First-principles data

monoclinic SnGeSi4O12 in C2, monoclinic / PBE+D3 (remark: doubtful: it includes the strain energy of another functional's geometry) / E_mix (ref. GeSi2O6 and SnSi2O6, both C2) 3.299 meV/atom